crystal  space group  method  result
ScMgB  P-3m1  r2SCAN  absolute value of the nuclear quadrupole coupling constant of magnesium 3.57 MHz; highest Mg NQR frequency 1.07 MHz; EFG tensor eigenvalue Vzz for B 0.21 ×10²¹ V/m²; (Vxx − Vyy)/Vzz at the B site 0.00; absolute value of the nuclear quadrupole coupling constant of boron 0.205 MHz; highest B NQR frequency 0.102 MHz
MgPd2In2  P-3m1  r2SCAN  absolute value of the nuclear quadrupole coupling constant of palladium 42.0 MHz; highest Pd NQR frequency 12.6 MHz; EFG tensor eigenvalue Vzz for In -13.4 ×10²¹ V/m²; (Vxx − Vyy)/Vzz at the In site 0.00; absolute value of the nuclear quadrupole coupling constant of indium 250 MHz; highest In NQR frequency 41.7 MHz
Cu2InVS4  Ama2  r2SCAN  absolute value of the nuclear quadrupole coupling constant of vanadium 0.808 MHz; highest V NQR frequency 0.170 MHz
Na2CaThSe4  P2/m  r2SCAN+rVV10  absolute value of the nuclear quadrupole coupling constant of thorium 1053 MHz; highest Th NQR frequency 286 MHz